DFT results

amorphous W71Zr29
functional: DFT (r2SCAN)
remark: a learned potential made the glass
mass density: 14.239 g/cm³
average coordination number Z: 12.71
bond length averaged over all bonds: 2.984 angstrom
energy of formation ΔEf: 0.305 eV/atom

amorphous ZnO-In2O3-SiO2 (molar ratio 48.8:19:32.1)
functional: r²SCAN+rVV10
remark: a learned potential made the glass
mass density: 5.058 g/cm³
elastic modulus: 90.672 GPa
mean cationic coordination number ⟨CN⟩: 4.615
bond length averaged over all bonds: 1.970 angstrom
energy of formation ΔEf: -2.096 eV/atom